[r²SCAN] amorphous oxide with a metal composition of In:Ga:Zn = 5:1:6, O atom (bonded to 3 In and 2 Zn; 2.87 Å from the defect) at an O vacancy (charge 0; the missing O was bonded to 1 In, 1 Ga and 2 Zn; nearest metals Ga at 1.4 Å, Zn at 1.6 Å, Zn at 1.7 Å, In at 2.7 Å and Zn at 3.3 Å) (remark: such values missed their lab check; a learned potential made the glass): ¹⁷O quadrupole coupling constant (C_Q) = 3.08 MHz, η_Q = 0.23
[HSE06 on r2SCAN geometries] amorphous oxide with a metal composition of In:Ga:Zn = 2:1:3, O atom (bonded to 1 In, 1 Ga and 2 Zn; to 1 Ga and 2 Zn without the defect; 2.92 Å from the defect) at an O vacancy (charge +2; the missing O was bonded to 1 Ga and 2 Zn; nearest metals Zn at 2.0 Å, Ga at 2.4 Å, Zn at 2.7 Å, Zn at 2.8 Å and Ga at 3.3 Å) (remark: such values missed their lab check; a learned potential made the glass; includes a lasting rearrangement of the glass): ¹⁷O quadrupole coupling constant (C_Q) = -2.24 MHz